Relaxed structures from a DFT study of interstitial O near the interface of SiO2 on Si0.75Ge0.25(110) strained to Si

They can include metastable forms and reference structures, such as a clean host or a free molecule. Learned potentials proposed many of the starting structures, and made any amorphous part.

A periodic cell (Ge24H6O74Si128, charge -1, net moment 1 μB), relaxed in r2SCAN:
232
Lattice="10.8886 0 0 0 11.5491 0 -0.1192 0.8476 31.2664" pbc="T T T"
Si 1.497 0.34 0.634
Si 7.96 2.177 0.62
Si 1.526 4.092 0.559
Si 7.997 6.097 0.557
Si 2.877 6.043 0.664
Si 1.474 7.905 0.667
Si 2.729 9.894 0.696
Si 6.67 0.221 0.845
Si 2.93 2.204 0.769
Si 6.709 4.153 0.803
Si 6.718 8.038 0.814
Si 8.096 9.927 0.806
Si 9.503 6.036 2.432
Si 0.016 0.314 2.519
Si 9.51 2.216 2.455
Si 0.035 4.133 2.464
Ge 0.031 7.956 2.581
Si 9.555 9.929 2.625
Si 4.038 6.052 2.703
Si 4.005 9.915 2.679
Si 5.373 0.255 2.772
Si 4.074 2.191 2.782
Ge 5.431 4.138 2.786
Ge 5.408 7.997 2.775
Si 1.254 0.281 4.546
Si 8.171 2.205 4.462
Si 1.295 4.17 4.496
Si 8.212 6.054 4.474
Si 6.796 0.299 4.615
Ge 2.631 2.212 4.636
Si 6.867 4.141 4.648
Si 2.682 6.055 4.6
Si 1.313 7.952 4.611
Ge 2.661 9.911 4.626
Ge 8.194 9.912 4.602
Si 6.831 7.954 4.659
Si 10.86 0.256 6.51
Ge 9.473 2.18 6.48
Ge -0.013 4.162 6.498
Si 5.478 4.155 6.546
Si 4.088 6.052 6.505
Si 9.502 6.099 6.455
Si -0.018 7.99 6.543
Si 5.465 0.27 6.556
Ge 4.081 2.22 6.589
Si 5.442 7.981 6.562
Si 4.089 9.91 6.559
Si 9.518 9.9 6.581
Ge 8.128 6.073 8.418
Ge 1.347 0.279 8.474
Si 6.792 0.279 8.489
Si 2.704 2.233 8.53
Si 8.13 2.202 8.469
Si 1.335 4.119 8.486
Si 6.777 4.114 8.485
Ge 2.721 6.061 8.475
Si 1.341 8.007 8.466
Si 6.75 8.016 8.52
Si 2.743 9.886 8.498
Si 8.147 9.91 8.498
Si -0.037 0.283 10.439
Si 9.487 2.201 10.401
Si -0.013 4.1 10.418
Si 4.073 6.096 10.437
Ge 9.54 6.075 10.402
Si 0.015 8.032 10.412
Si 9.509 9.912 10.419
Ge 5.405 11.83 10.445
Si 4.008 2.216 10.466
Ge 5.417 4.137 10.45
Si 5.428 7.998 10.476
Si 4.035 9.877 10.472
Si 8.134 2.207 12.336
Si 2.671 2.2 12.396
Si 1.309 4.115 12.368
Si 6.778 4.108 12.405
Ge 2.67 6.078 12.363
Ge 8.133 6.067 12.396
Si 1.301 8.036 12.379
Si 6.738 8.005 12.435
Si 2.703 9.914 12.422
Ge 8.155 9.914 12.396
Si 1.334 11.818 12.363
Si 6.771 11.851 12.404
Si 4.047 2.186 14.303
Ge 9.508 2.233 14.284
Si 5.414 4.09 14.315
Si 0.002 4.169 14.323
Si 9.524 6.082 14.329
Si -0.035 8.002 14.313
Si 5.411 11.839 14.324
Ge 4.085 6.083 14.352
Si 5.418 8.047 14.392
Si 4.023 9.934 14.4
Si 9.47 9.879 14.392
Ge 0.004 11.791 14.354
Si 1.45 4.127 16.186
Ge 8.069 6.073 16.227
Si 2.755 2.182 16.254
Ge 8.176 2.208 16.305
Si 6.715 4.112 16.252
Si 2.714 6.072 16.296
Ge 1.283 8.004 16.319
Si 8.066 9.915 16.294
Si 6.729 11.834 16.268
Si 1.349 11.853 16.335
Si 6.671 8.028 16.39
Si 2.724 9.934 16.408
Si 0.179 4.215 18.111
Si 9.507 5.941 18.104
Si 4.076 2.193 18.206
Si 9.656 2.344 18.217
Si 5.385 4.13 18.2
Si 10.623 7.991 18.153
Si 9.399 9.995 18.219
Si 5.44 11.827 18.245
Si 3.992 6.027 18.268
Si -0.042 11.826 18.258
Si 5.324 7.945 18.406
Si 4.012 9.962 18.45
H 3.14 2.198 19.371
O 8.639 2.758 19.443
O 8.603 5.482 19.403
O 6.361 4.097 19.518
O 0.988 4.401 19.546
O 6.509 11.877 19.499
O 3.055 6.009 19.619
O 8.536 10.171 19.612
O 0.863 11.573 19.605
O 6.273 7.681 19.733
O 3.08 10.193 19.798
Si 7.911 4.12 19.966
H 9.827 7.772 20.422
Si 1.864 5.377 20.514
Si 7.401 10.943 20.482
Si 1.699 10.578 20.579
O 0.935 9.204 20.913
O 1.008 6.573 21.155
O 6.476 9.823 21.172
Si 0.08 7.891 21.346
Si 6.379 8.201 21.279
O 8.008 4.103 21.537
O 8.039 11.883 21.621
O 2.462 4.484 21.709
O 4.952 7.927 22.027
O 1.879 11.389 21.951
O 7.589 7.503 22.054
O 2.977 2.061 22.635
O 4.882 3.912 22.61
Si 3.288 3.642 22.787
O 10.369 8.092 22.825
O 9.271 5.971 22.943
O 6.639 2.048 23.048
Si 8.597 4.55 22.971
Si 7.602 0.768 23.126
Si 2.003 0.888 23.178
Si 8.786 7.58 23.274
O 9.739 3.472 23.374
Si 6.038 3.408 23.646
Si 4.594 8.19 23.582
O 8.417 9.216 23.616
O 0.606 1.544 23.669
O 3.319 9.168 23.781
O 7.258 4.433 23.908
O 6.726 11.191 23.855
O 8.934 1.052 23.99
H 0.435 9.164 24.08
Si 10.1 2.147 24.208
O 2.892 4.031 24.323
O 4.201 6.76 24.258
O 5.867 8.813 24.343
O 2.648 11.625 24.422
Si 7.183 9.75 24.451
O 0.874 9.681 24.775
Si 2.434 10.057 24.823
O 8.34 7.139 24.864
O 5.285 3.178 25.074
Si 3.87 3.756 25.596
O 10.138 2.537 25.792
Si 3.745 6.649 25.807
O 2.164 6.969 25.949
O 7.56 10.007 26.013
O 9.061 4.918 26.231
Si 8.957 6.547 26.205
O 10.474 7.082 26.332
O 4.07 5.168 26.372
O 2.932 9.854 26.363
H 6.656 0.789 26.629
O 3.2 2.665 26.563
O 4.553 7.783 26.622
Si 9.489 3.515 26.9
Si 6.746 10.941 27.049
Si 0.999 7.062 27.055
Si 4.129 9.224 27.24
O 5.277 10.331 27.236
O 8.113 7.035 27.519
O 8.186 2.852 27.619
O 1.36 1.292 27.85
Si 2.645 2.249 28
O 1.144 8.366 27.986
O 10.527 3.745 28.133
O 1.184 5.831 28.073
O 7.464 10.857 28.508
O 9.846 12.035 28.581
O 9.715 9.425 28.699
O 2.184 3.562 28.833
O 3.861 8.862 28.811
O 3.772 1.463 28.864
Si 0.859 4.489 28.868
O 7.398 4.98 28.927
Si 7.459 6.581 28.913
Si 7.49 3.383 28.975
Si 0.508 12.141 29.019
O 5.972 2.841 29.075
O 5.954 7.168 29.076
Si 0.38 9.201 29.105
Si 8.937 10.79 29.103
O 1.099 10.649 29.242
Si 4.781 7.998 29.824
Si 4.843 2.059 29.913
O 8.354 7.02 30.222
O 8.345 2.938 30.299
O 0.614 1.373 30.44
O 0.525 4.826 30.423
O 0.444 8.523 30.575
O 3.811 6.987 30.653
O 8.906 10.862 30.719
O 5.562 0.9 30.782
O 5.51 9.022 30.847
H 3.559 10.76 30.827
O 4.047 3.039 30.932
H 5.598 5.025 30.97

A periodic cell (Ge24H6O74Si128), relaxed in r2SCAN:
232
Lattice="10.8886 0 0 0 11.5491 0 -0.1192 0.8476 31.2664" pbc="T T T"
Si 1.459 4.115 0.538
Si 1.484 0.382 0.617
Si 7.932 6.121 0.621
Si 7.907 2.171 0.662
Si 2.768 6.064 0.736
Si 1.394 7.954 0.676
Si 2.686 9.918 0.697
Si 2.884 2.258 0.794
Si 6.672 4.16 0.842
Si 6.661 8.074 0.784
Si 8.002 10.006 0.802
Si 6.56 0.267 0.92
Si 10.86 4.14 2.445
Si 10.87 0.324 2.498
Si 9.466 2.217 2.473
Si 9.461 6.055 2.458
Ge 10.868 7.98 2.603
Si 9.502 9.949 2.602
Si 3.987 6.091 2.735
Si 3.949 9.937 2.691
Si 5.287 0.29 2.833
Si 4.017 2.235 2.81
Ge 5.379 4.169 2.811
Ge 5.369 8.035 2.763
Si 1.216 0.291 4.537
Si 8.132 2.217 4.476
Si 1.253 4.189 4.481
Si 8.177 6.071 4.491
Si 6.76 0.313 4.635
Si 2.643 6.072 4.628
Si 1.274 7.968 4.63
Si 6.798 7.973 4.649
Ge 2.62 9.922 4.641
Ge 8.161 9.929 4.593
Ge 2.577 2.231 4.655
Si 6.833 4.159 4.66
Si 10.836 0.265 6.506
Ge 9.451 2.19 6.482
Ge 10.849 4.174 6.493
Si 4.067 6.06 6.516
Si 9.477 6.11 6.463
Si 5.44 0.276 6.574
Ge 4.058 2.227 6.591
Si 5.455 4.162 6.56
Si 5.421 7.99 6.56
Si 10.844 7.999 6.564
Si 4.068 9.916 6.562
Si 9.495 9.91 6.571
Ge 8.115 6.075 8.422
Ge 1.34 0.28 8.465
Si 6.784 0.28 8.495
Si 2.695 2.235 8.535
Si 8.121 2.202 8.473
Si 1.328 4.121 8.475
Si 6.769 4.113 8.493
Ge 2.712 6.062 8.483
Si 1.333 8.008 8.481
Si 6.743 8.019 8.513
Si 2.733 9.887 8.503
Si 8.139 9.912 8.49
Si 9.495 2.194 10.393
Si -0.008 4.093 10.409
Si 4.082 6.091 10.432
Ge 9.547 6.069 10.391
Si 0.022 8.025 10.434
Si 9.52 9.907 10.399
Si -0.028 11.827 10.436
Si 4.016 2.21 10.466
Ge 5.423 4.131 10.463
Si 5.433 7.994 10.472
Si 4.04 9.871 10.468
Ge 5.41 11.824 10.451
Si 8.152 2.193 12.327
Si 1.333 4.102 12.349
Si 2.695 2.189 12.399
Si 6.8 4.094 12.413
Ge 2.692 6.063 12.356
Ge 8.151 6.054 12.381
Si 1.326 8.02 12.403
Si 6.76 7.994 12.424
Si 2.723 9.903 12.42
Ge 8.178 9.9 12.37
Si 1.359 11.808 12.356
Si 6.793 11.836 12.399
Si 4.082 2.165 14.306
Ge 9.543 2.213 14.259
Si 0.035 4.146 14.301
Si 5.453 4.065 14.336
Ge 4.129 6.057 14.327
Si 9.558 6.06 14.298
Si 9.517 9.861 14.346
Si 5.447 11.821 14.324
Si 0.004 7.976 14.352
Si 5.449 8.027 14.385
Si 4.058 9.918 14.389
Ge 0.043 11.78 14.35
Si 1.494 4.086 16.156
Ge 8.115 6.044 16.188
Si 8.116 9.893 16.223
Si 2.818 2.156 16.273
Ge 8.233 2.184 16.283
Si 6.774 4.083 16.273
Si 2.771 6.019 16.265
Ge 1.364 7.96 16.35
Si 1.384 11.841 16.343
Si 6.792 11.814 16.252
Si 6.725 8.009 16.372
Si 2.753 9.922 16.386
Si 9.571 5.922 18.031
Si 0.237 4.166 18.08
Si 9.474 9.915 18.107
Si 4.166 2.169 18.226
Si 9.699 2.309 18.197
Si 4.076 5.98 18.209
Si 10.739 7.938 18.234
Si 5.514 11.787 18.226
Si 5.491 4.104 18.253
Si -0.01 11.786 18.267
Si 5.33 7.939 18.354
Si 4.045 9.973 18.399
O 8.631 5.517 19.327
H 3.241 2.152 19.4
O 8.677 2.76 19.413
O 1.104 4.301 19.496
O 8.542 9.973 19.467
O 6.543 11.734 19.518
O 6.435 4.11 19.614
O 3.145 5.976 19.567
O 0.87 11.54 19.637
O 6.171 7.667 19.768
O 3.16 10.268 19.774
Si 8.018 4.148 19.943
Si 1.972 5.3 20.442
Si 7.535 10.81 20.399
Si 0.325 7.874 20.528
Si 1.795 10.614 20.595
O 1.054 6.498 21.023
O 1.121 9.205 21.006
H 9.884 7.902 21.168
Si 6.185 8.2 21.287
O 6.731 9.72 21.279
O 8.34 11.78 21.408
O 8.371 4.206 21.491
O 2.601 4.474 21.673
O 4.708 8.262 21.957
O 1.952 11.422 21.976
O 7.05 7.229 22.273
O 3.191 2.027 22.518
O 5.081 3.89 22.495
O 6.836 1.973 22.707
Si 3.485 3.609 22.688
Si 7.92 0.795 22.864
Si 8.817 4.591 22.973
O 9.22 6.161 23.12
Si 2.186 0.935 23.17
O 10.098 3.729 23.427
Si 6.232 3.258 23.462
Si 8.101 7.268 23.516
Si 4.568 8.333 23.57
O 9.22 1.266 23.667
O 0.877 1.712 23.743
O 8.475 8.843 23.724
O 7.193 11.196 23.699
O 7.465 4.251 23.827
O 3.24 9.14 23.962
O 4.483 6.808 24.123
Si 10.334 2.307 24.173
O 3.142 3.929 24.248
O 5.865 9.054 24.237
Si 7.311 9.774 24.407
O 2.849 11.697 24.429
H 0.518 9.204 24.706
O 5.486 2.864 24.86
O 0.904 10.064 24.888
O 7.669 6.819 25.032
Si 2.516 10.193 24.961
Si 4.157 3.566 25.472
O 2.321 6.139 25.548
Si 3.967 6.41 25.603
O 10.112 2.56 25.768
O 1.733 7.451 25.831
O 7.628 10.047 25.968
O 4.57 5.001 26.12
O 10.067 7.212 26.187
O 8.965 4.881 26.325
Si 8.629 6.462 26.291
H 6.094 12.052 26.397
O 3.425 2.593 26.514
O 3.084 9.979 26.473
O 4.351 7.615 26.576
Si 9.437 3.456 26.938
Si 0.578 7.195 26.988
Si 6.648 10.841 27.007
Si 4.108 9.041 27.298
O 5.499 9.814 27.439
O 8.135 2.781 27.641
O 7.927 7.03 27.622
O 1.391 1.366 27.774
Si 2.686 2.321 27.913
O 0.848 5.888 27.863
O 0.762 8.447 27.953
O 10.484 3.667 28.16
O 7.434 11.23 28.364
O 2.206 3.737 28.549
O 9.862 12.207 28.549
Si 0.814 4.545 28.747
O 3.703 8.67 28.827
O 9.514 9.62 28.799
O 3.7 1.531 28.9
Si 7.459 3.321 29.014
O 7.426 4.92 28.977
Si 7.344 6.515 29.026
Si 0.533 12.243 28.965
O 5.923 2.841 29.093
Si 0.18 9.327 29.147
Si 8.842 11.067 29.091
O 5.812 7.009 29.159
O 1.02 10.713 29.191
Si 4.677 7.908 29.882
Si 4.772 2.116 29.954
O 8.292 2.863 30.34
O 0.597 4.894 30.314
O 8.269 7.016 30.274
O 0.687 1.468 30.383
O 0.32 8.631 30.596
O 8.733 11.183 30.694
O 3.736 6.933 30.759
O 5.45 8.993 30.805
H 3.512 10.745 30.824
O 5.448 0.958 30.853
O 3.969 3.14 30.918
H 5.58 5.032 30.994

A periodic cell (Ge24H6O74Si128), relaxed in r2SCAN:
232
Lattice="10.8886 0 0 0 11.5491 0 -0.1192 0.8476 31.2664" pbc="T T T"
Si 1.522 0.31 0.617
Si 1.521 4.084 0.566
Si 7.992 6.055 0.636
Si 7.958 2.161 0.654
Si 2.879 6.029 0.675
Si 1.48 7.89 0.674
Si 2.75 9.867 0.714
Si 2.925 2.198 0.799
Si 6.748 8.023 0.847
Si 8.122 9.917 0.826
Si 6.697 0.201 0.933
Si 6.696 4.126 0.857
Si 0.036 0.303 2.508
Si 9.526 2.202 2.463
Si 0.044 4.12 2.477
Si 9.517 6.02 2.471
Ge 0.042 7.94 2.592
Si 9.582 9.917 2.633
Si 4.042 6.044 2.709
Si 4.012 9.898 2.701
Si 5.365 0.244 2.823
Si 4.054 2.173 2.82
Ge 5.407 4.116 2.821
Ge 5.418 7.986 2.792
Si 1.255 0.271 4.549
Si 8.175 2.196 4.466
Si 1.302 4.163 4.504
Si 8.213 6.044 4.494
Si 6.803 0.292 4.644
Si 2.685 6.049 4.601
Si 1.318 7.943 4.625
Ge 2.66 9.902 4.638
Ge 8.201 9.906 4.6
Ge 2.622 2.201 4.67
Si 6.869 4.13 4.661
Si 6.84 7.948 4.671
Si 10.857 0.251 6.508
Ge 9.475 2.177 6.479
Ge -0.016 4.159 6.497
Si 4.096 6.051 6.492
Si 9.502 6.095 6.467
Si 5.465 0.266 6.574
Ge 4.087 2.217 6.605
Si 5.481 4.151 6.555
Si -0.021 7.987 6.552
Si 5.444 7.981 6.566
Si 4.091 9.907 6.564
Si 9.519 9.897 6.58
Ge 2.72 6.064 8.445
Ge 8.123 6.077 8.42
Ge 1.349 0.282 8.467
Si 6.792 0.28 8.499
Si 2.703 2.236 8.534
Si 8.127 2.202 8.462
Si 1.338 4.122 8.475
Si 6.779 4.115 8.492
Si 1.34 8.009 8.474
Si 6.751 8.022 8.52
Si 2.739 9.888 8.496
Si 8.146 9.914 8.492
Si -0.036 0.292 10.428
Ge 5.399 0.287 10.447
Si 9.487 2.206 10.384
Si -0.019 4.106 10.396
Si 4.077 6.106 10.391
Ge 9.539 6.083 10.394
Si 0.01 8.041 10.421
Si 9.511 9.924 10.403
Si 4.009 2.223 10.467
Ge 5.414 4.145 10.453
Si 5.426 8.01 10.469
Si 4.029 9.884 10.465
Si 8.127 2.216 12.309
Si 1.306 4.128 12.334
Ge 2.658 6.095 12.285
Si 2.668 2.216 12.389
Si 6.779 4.117 12.406
Ge 8.126 6.08 12.377
Si 1.293 8.049 12.393
Si 6.743 8.025 12.423
Si 2.692 9.929 12.408
Ge 8.157 9.932 12.372
Si 1.332 11.838 12.353
Si 6.766 11.862 12.401
Ge 4.103 6.103 14.221
Si 4.038 2.205 14.3
Ge 9.495 2.254 14.252
Si 5.409 4.103 14.314
Si -0.008 4.184 14.277
Si 9.512 6.095 14.304
Si -0.049 8.016 14.34
Ge 0.003 11.823 14.343
Si 5.399 11.859 14.318
Si 5.415 8.075 14.372
Si 9.476 9.909 14.359
Si 4.013 9.954 14.375
Si 1.447 4.136 16.124
Si 2.725 6.075 16.114
Ge 8.037 6.094 16.182
Si 8.067 9.968 16.241
Si 2.763 2.202 16.263
Ge 8.149 2.246 16.261
Si 6.676 4.147 16.284
Ge 1.291 8.003 16.337
Si 1.335 11.883 16.335
Si 6.721 11.87 16.258
Si 6.69 8.077 16.365
Si 2.693 9.952 16.364
Si 0.128 4.241 18.007
Si 9.467 5.988 18.035
Si 4.003 6.106 18.04
Si 4.077 2.224 18.234
Si 9.618 2.369 18.161
Si 10.629 8.018 18.217
Si 9.382 10.019 18.161
Si 5.419 11.837 18.224
Si 5.37 4.182 18.276
Si 5.312 7.997 18.345
Si -0.058 11.861 18.261
Si 3.982 10 18.37
O 2.769 6.342 19.116
H 3.134 2.186 19.39
O 8.579 2.804 19.37
O 0.965 4.407 19.441
O 8.586 5.549 19.367
O 6.347 4.191 19.614
O 8.488 10.132 19.55
O 0.846 11.651 19.625
O 6.389 11.746 19.556
O 3.084 10.262 19.742
O 6.083 7.664 19.788
Si 7.932 4.18 19.945
Si 1.85 5.552 20.165
Si 0.199 7.992 20.505
Si 7.385 10.865 20.474
Si 1.745 10.683 20.567
O 0.951 6.615 20.971
O 0.991 9.32 20.991
O 3.005 4.855 21.103
H 9.765 8.008 21.158
Si 6.125 8.156 21.329
O 6.621 9.7 21.304
O 8.25 4.15 21.506
O 8.041 11.894 21.533
O 1.992 11.476 21.942
O 4.659 8.118 22.035
O 7.056 7.199 22.275
O 2.355 4.659 22.41
O 3.149 2.073 22.678
O 4.967 3.97 22.852
Si 8.779 4.582 22.95
O 9.252 6.14 23.018
Si 7.716 0.801 23.05
O 6.653 2.007 23.129
Si 3.407 3.606 23.096
Si 2.117 0.935 23.193
O 10.002 3.657 23.428
Si 8.161 7.255 23.483
Si 4.484 8.239 23.644
O 0.75 1.646 23.685
O 8.458 8.852 23.667
O 9.083 1.201 23.785
Si 6.179 3.403 23.777
O 7.027 11.122 23.811
O 7.462 4.374 23.889
O 3.236 9.18 24.009
Si 10.239 2.244 24.191
O 4.189 6.773 24.295
O 5.861 8.856 24.256
Si 7.253 9.667 24.43
O 2.71 11.688 24.475
O 3.024 3.78 24.655
O 0.806 9.982 24.819
H 0.38 9.123 24.863
Si 2.402 10.177 24.978
O 7.897 6.833 25.051
O 5.552 3.261 25.275
O 10.129 2.499 25.796
Si 3.705 6.646 25.843
Si 4.108 3.722 25.856
O 2.096 6.878 25.946
O 7.604 9.877 25.995
O 10.358 7.103 26.147
Si 8.865 6.443 26.295
O 9.111 4.847 26.359
O 4.152 5.221 26.479
O 2.861 9.955 26.521
H 6.752 12.244 26.48
O 4.453 7.844 26.615
O 3.59 2.605 26.869
Si 9.477 3.396 26.975
Si 0.86 6.97 26.982
Si 6.794 10.879 26.998
O 5.303 10.318 27.174
Si 4.103 9.27 27.298
O 8.131 2.767 27.635
O 8.177 6.994 27.647
O 1.427 1.278 27.824
O 0.903 5.689 27.939
O 1.034 8.243 27.948
Si 2.705 2.209 28.136
O 10.488 3.522 28.24
O 7.49 10.852 28.459
O 9.887 11.998 28.538
O 9.694 9.399 28.726
O 2.174 3.57 28.842
Si 0.786 4.402 28.883
O 7.32 4.912 28.905
O 3.89 8.895 28.861
Si 7.432 3.314 28.994
Si 7.437 6.51 28.993
Si 0.556 12.089 28.971
O 3.674 1.365 29.121
O 5.923 2.744 29.089
O 5.949 7.15 29.086
Si 0.365 9.149 29.087
O 1.125 10.58 29.139
Si 8.948 10.791 29.1
Si 4.797 7.99 29.859
Si 4.838 2.011 30.033
O 8.299 2.906 30.316
O 8.339 6.911 30.294
O 0.661 1.3 30.402
O 0.516 4.83 30.422
O 0.467 8.506 30.565
O 3.807 6.981 30.656
O 8.883 10.906 30.706
H 3.58 10.711 30.847
O 5.579 0.863 30.881
O 5.548 8.999 30.871
O 4.095 3.065 31.015
H 5.621 5.033 30.993

A periodic cell (Ge24H6O74Si128), relaxed in r2SCAN:
232
Lattice="10.8886 0 0 0 11.5491 0 -0.1192 0.8476 31.2664" pbc="T T T"
Si 1.517 0.311 0.614
Si 1.509 4.087 0.556
Si 7.972 6.056 0.632
Si 7.949 2.159 0.658
Si 2.863 6.029 0.683
Si 1.466 7.889 0.659
Si 2.74 9.865 0.71
Si 2.914 2.203 0.804
Si 6.728 8.025 0.828
Si 8.109 9.917 0.821
Si 6.687 0.2 0.946
Si 6.685 4.123 0.86
Si 0.027 0.298 2.505
Si 9.517 2.198 2.466
Si 0.032 4.117 2.469
Si 9.504 6.018 2.465
Ge 0.032 7.936 2.583
Si 9.572 9.912 2.628
Si 4.033 6.045 2.713
Si 4.002 9.896 2.699
Si 5.353 0.244 2.832
Si 4.043 2.173 2.824
Ge 5.397 4.115 2.825
Ge 5.409 7.987 2.783
Si 1.247 0.265 4.547
Si 8.169 2.192 4.469
Si 1.294 4.16 4.499
Si 8.206 6.04 4.492
Si 6.797 0.287 4.648
Si 2.678 6.045 4.607
Si 1.31 7.938 4.62
Ge 2.653 9.897 4.638
Ge 8.195 9.901 4.599
Ge 2.612 2.197 4.673
Si 6.862 4.126 4.662
Si 6.833 7.944 4.665
Si 10.853 0.244 6.509
Ge 9.472 2.171 6.481
Ge -0.019 4.154 6.495
Si 4.09 6.044 6.501
Si 9.497 6.09 6.466
Si 5.461 0.258 6.578
Ge 4.083 2.209 6.606
Si 5.476 4.145 6.558
Si -0.024 7.98 6.552
Si 5.44 7.974 6.564
Si 4.086 9.899 6.564
Si 9.514 9.889 6.58
Ge 8.122 6.068 8.421
Ge 1.346 0.272 8.469
Si 6.792 0.27 8.501
Si 2.701 2.226 8.537
Si 8.126 2.194 8.465
Si 1.336 4.113 8.474
Si 6.777 4.106 8.494
Ge 2.719 6.056 8.46
Si 1.338 8 8.476
Si 6.75 8.012 8.519
Si 2.737 9.879 8.498
Si 8.146 9.903 8.495
Si 9.488 2.196 10.387
Si -0.016 4.096 10.396
Si 4.077 6.095 10.41
Ge 9.54 6.072 10.395
Si 0.014 8.028 10.428
Si 9.513 9.91 10.408
Si -0.036 11.829 10.433
Ge 5.401 11.824 10.448
Si 4.01 2.211 10.468
Ge 5.415 4.133 10.455
Si 5.427 7.998 10.47
Si 4.031 9.872 10.466
Si 8.129 2.203 12.313
Si 1.313 4.115 12.332
Ge 2.669 6.08 12.319
Si 2.673 2.202 12.392
Si 6.781 4.105 12.408
Ge 8.129 6.067 12.38
Si 1.301 8.032 12.402
Si 6.743 8.01 12.425
Si 2.697 9.914 12.411
Ge 8.161 9.915 12.378
Si 1.337 11.822 12.356
Si 6.771 11.847 12.4
Ge 9.508 2.236 14.248
Si 4.049 2.188 14.301
Si 5.417 4.09 14.32
Si -0.003 4.169 14.27
Ge 4.102 6.087 14.278
Si 9.519 6.081 14.306
Ge 0.01 11.803 14.347
Si 5.41 11.841 14.318
Si -0.037 7.998 14.351
Si 5.42 8.059 14.378
Si 4.02 9.938 14.379
Si 9.485 9.887 14.364
Si 1.451 4.118 16.113
Si 2.724 6.057 16.188
Ge 8.049 6.084 16.187
Si 6.745 11.847 16.248
Si 2.768 2.186 16.257
Ge 8.174 2.22 16.26
Si 6.708 4.122 16.272
Si 8.085 9.939 16.252
Si 1.346 11.866 16.338
Ge 1.298 7.989 16.358
Si 6.691 8.059 16.369
Si 2.703 9.939 16.37
Si 0.137 4.227 17.991
Si 9.481 5.974 18.04
Si 4.02 6.06 18.117
Si 4.097 2.205 18.216
Si 9.642 2.344 18.161
Si 9.413 9.99 18.168
Si 5.444 11.824 18.206
Si 5.404 4.15 18.25
Si 5.302 7.983 18.344
Si 10.662 7.989 18.259
Si -0.037 11.835 18.269
Si 3.998 9.999 18.372
H 3.166 2.171 19.384
O 8.609 2.778 19.375
O 0.988 4.403 19.404
O 8.597 5.525 19.367
O 2.943 6.211 19.355
O 6.427 11.754 19.53
O 6.367 4.148 19.599
O 8.52 10.123 19.554
O 0.848 11.61 19.643
O 3.122 10.294 19.75
O 6.081 7.679 19.789
Si 7.949 4.151 19.937
Si 1.887 5.425 20.278
Si 0.28 7.949 20.549
Si 7.417 10.877 20.457
Si 1.781 10.677 20.591
O 1.006 6.558 21.023
O 1.084 9.281 21.017
H 9.851 7.987 21.21
O 2.703 4.518 21.311
Si 6.1 8.201 21.318
O 6.643 9.726 21.291
O 8.247 4.127 21.501
O 8.072 11.908 21.514
O 4.622 8.242 21.997
O 2.015 11.503 21.951
O 6.976 7.224 22.292
O 3.048 2.191 22.609
Si 3.334 3.771 22.559
O 4.935 4.027 22.576
Si 7.66 0.843 23.002
O 6.549 2.012 22.978
Si 8.704 4.592 22.959
O 9.164 6.152 23.018
Si 2.075 1.021 23.169
O 9.947 3.715 23.473
Si 8.087 7.274 23.492
O 0.644 1.64 23.597
Si 6.046 3.415 23.59
Si 4.443 8.357 23.605
O 8.411 8.866 23.665
O 8.968 1.299 23.802
O 7.342 4.357 23.835
O 6.984 11.162 23.769
O 2.579 4.491 23.862
O 3.215 9.32 23.975
Si 10.184 2.279 24.187
O 4.11 6.882 24.2
O 5.821 8.919 24.26
Si 7.224 9.72 24.411
O 2.687 11.822 24.477
O 0.796 10.106 24.831
O 2.538 3.479 24.928
H 0.384 9.241 24.855
O 5.28 3.242 25.011
Si 2.396 10.3 24.974
O 7.822 6.837 25.054
Si 3.602 6.671 25.725
O 10.12 2.501 25.8
Si 3.94 3.671 25.793
O 1.999 6.918 25.853
O 7.603 9.947 25.966
O 10.288 7.107 26.138
O 9.051 4.841 26.34
O 4.029 5.209 26.278
Si 8.802 6.439 26.287
O 2.874 10.025 26.505
H 6.628 12.256 26.493
O 4.349 7.816 26.581
O 3.669 2.578 26.921
Si 0.807 6.991 26.939
Si 9.457 3.404 26.968
Si 6.763 10.891 26.999
O 5.321 10.231 27.2
Si 4.066 9.248 27.281
O 8.12 2.761 27.641
O 8.13 6.989 27.644
O 1.428 1.291 27.818
O 0.902 5.719 27.908
O 0.997 8.272 27.896
Si 2.708 2.213 28.148
O 10.473 3.558 28.225
O 7.486 10.898 28.445
O 9.886 12.018 28.535
O 9.675 9.419 28.725
O 2.171 3.596 28.804
O 3.842 8.867 28.844
Si 0.784 4.432 28.854
O 7.294 4.901 28.907
Si 7.421 3.304 29.001
Si 7.4 6.499 28.992
Si 0.555 12.1 28.964
O 5.917 2.722 29.105
O 5.91 7.131 29.076
Si 0.351 9.16 29.065
O 1.118 10.588 29.125
Si 8.939 10.817 29.094
O 3.645 1.366 29.16
Si 4.765 7.983 29.848
Si 4.825 2.009 30.054
O 8.295 2.906 30.322
O 8.307 6.908 30.287
O 0.663 1.308 30.396
O 0.525 4.851 30.398
O 0.473 8.502 30.535
O 3.79 6.976 30.664
O 8.868 10.929 30.7
O 5.531 8.997 30.847
H 3.569 10.705 30.843
O 5.555 0.857 30.905
O 4.09 3.078 31.025
H 5.609 5.03 30.997
